compound  symmetry  case  functional  remark  substitutional energy [eV]
L12 Fe3Pt  Pm-3m, no. 221  Pb(Fe), substitution level 1/24  r2SCAN  doubtful  1.20